First-principles data

[r²SCAN] MgRb6Br8 in No. 225: calculated density = 3.11 g/cm^3, signed distance to the hull of all other phases (positive above) = 24 meV per atom, cohesive energy (E_coh) = 3.05 eV/atom
[r²SCAN] MnCaSb2 in No. 129: calculated density = 5.38 g/cm^3, signed distance to the hull of all other phases (positive above) = -20 meV per atom, cohesive energy (E_coh) = 3.29 eV/atom, electronic DOS g(EF) = 0.16 per eV per atom; vs experimental value: MnCaSb2 (SrZnSb2 type, Pnma): density 5.43 g/cm³ (single crystal, X-ray density, X-ray diffraction)
[r²SCAN] Co2FeMn in No. 225: calculated density = 8.26 g/cm^3, signed distance to the hull of all other phases (positive above) = 19 meV per atom, cohesive energy (E_coh) = 4.54 eV/atom, electronic DOS g(EF) = 0.39 per eV per atom
[r²SCAN] NiCo4Zr5 in No. 123: calculated density = 7.56 g/cm^3, signed distance to the hull of all other phases (positive above) = 32 meV per atom, cohesive energy (E_coh) = 5.51 eV/atom, electronic DOS g(EF) = 0.73 per eV per atom
[r²SCAN] MoGe in No. 198: calculated density = 9.12 g/cm^3, signed distance to the hull of all other phases (positive above) = 73 meV per atom, cohesive energy (E_coh) = 4.83 eV/atom, electronic DOS g(EF) = 0.67 per eV per atom
[r²SCAN] Mn3P in No. 82: calculated density = 6.20 g/cm^3, signed distance to the hull of all other phases (positive above) = 24 meV per atom, cohesive energy (E_coh) = 3.66 eV/atom, electronic DOS g(EF) = 0.60 per eV per atom; vs experimental value: density 6.7 g/cm³
[r2SCAN+rVV10] SiPN3 in No. 9: calculated density = 3.02 g/cm^3, signed distance to the hull of all other phases (positive above) = 6 meV per atom, cohesive energy (E_coh) = 5.42 eV/atom
[r²SCAN] Cr3B4 in No. 71: calculated density = 5.77 g/cm^3, signed distance to the hull of all other phases (positive above) = 11 meV per atom, cohesive energy (E_coh) = 5.41 eV/atom, electronic DOS g(EF) = 0.44 per eV per atom; vs experimental value: density 5.76 g/cm³ (theoretical density)
[r2SCAN+rVV10] SrGa2Ge2O8 in P21/c: calculated density = 4.40 g/cm^3, signed distance to the hull of all other phases (positive above) = 12 meV per atom, cohesive energy (E_coh) = 5.24 eV/atom
[r²SCAN] CoY2C in No. 71: calculated density = 5.04 g/cm^3, signed distance to the hull of all other phases (positive above) = 41 meV per atom, cohesive energy (E_coh) = 5.44 eV/atom, electronic DOS g(EF) = 0.60 per eV per atom
[r²SCAN] TaZnO3 in No. 2: calculated density = 7.14 g/cm^3, signed distance to the hull of all other phases (positive above) = 122 meV per atom, cohesive energy (E_coh) = 5.98 eV/atom
[r²SCAN] GaAu in No. 62: calculated density = 12.48 g/cm^3, signed distance to the hull of all other phases (positive above) = -19 meV per atom, cohesive energy (E_coh) = 3.35 eV/atom, electronic DOS g(EF) = 0.24 per eV per atom